DFT results

Calculations on trigonal NbReS2Se2 (P3m1) with PBEsol yield a density of states N(E) averaged over approximately E_F ± 0.2 eV of 0.780 states/eV per atom.
Calculations on hexagonal Rb3Bi with PBEsol yield an average volume per atom of 47.8 Å³/atom.